Computed values

SnIrHf6 (R-3, No. 148); r²SCAN; Im ε_inter at ħω = 3 eV 14; Im ε_inter at ħω = 5 eV 10
RhNbTi2 (P4/mmm, No. 123); r²SCAN; real part ε1 of the complex permittivity for 633 nm light -4.6; Im(ε) at 633 nm 22